First-principles data

Crystal	Case	Functional	Remark	E_seg vs. substitutional solute in bulk W (E_seg < 0: segregation favored) [eV]
S-doped Σ3 (112)[1-10] symmetric tilt grain boundary in bcc W	preferred interstitial site, areal solute density 1/0.74 nm⁻²	r2SCAN meta-GGA	this method missed its lab check	0.39